Calculated properties

The La(Zr)–V(O) center in zircon-type ZrSiO4 (charge +2, spin 1/2, about C1 symmetry, nucleus: La with 7 O at 2.28 to 2.44 Å, part of the defect, 4.85 Å from the atom with the most spin) was studied in DD-PBE0 on HSE06 geometries (remark: the defect's images may have set the spin's place; the isotropic part lacks core polarization), where its isotropic HFCC for lanthanum-139 equals 13.0 MHz and its lanthanum-139 axial hyperfine parameter b (with A∥ = a + 2b) equals 7.53 MHz.